First-principles data

We ran DFT (LDA) on Ti3Al7 (space group C2/m) and found that its calculated band gap is 0.00 eV.

We ran hybrid DFT (HSE06) on the (100) surface of Rh2AgGa2 (space group P4/mbm) (10.6 Å film) (remark: doubtful) and found that its work function φ is 4.35 eV.

We ran DFT-PBEsol on MgZrO3 (magnesium zirconate) (space group Pnma) and found that its hole eff. mass (directional harmonic avg.) is 0.854 m₀.

We ran DFT (r2SCAN) on In5AlAs2P2Sb2 (space group Pm) and found that its avg. distance from P to its 4 NNs is 2.591 angstrom and its avg. distance from As to its 4 NNs is 2.639 angstrom.